Calculated properties

When Si: the Si(001) surface with 1 Ge, 1 P and 3 H added, structure faa519 is calculated with PBEsol, the energy relative to the starting structure is -2.36 eV.